Q: What does DFT-r2SCAN give for Mo at the Σ9 (114)[1-10] symmetric tilt grain boundary in fcc Ir (substituting on the most compressed Ir site, one solute atom per 1.25 nm²) (remark: this method missed its lab check)?
A: The E_seg relative to a substitutional site in bulk Ir (negative if bound) is 0.18 eV.